With PBE+D3(BJ), we obtain for In (I4/mmm) (+3.6% biaxial strain in the (001) plane, other dimensions held) a DOS near EF (about ±0.2 eV) of 0.477 states/eV per atom, an average electron speed at the Fermi level of 14.00 10⁵ m/s and a direction-averaged in-plane stress σip (positive for tension) of 2.611 GPa.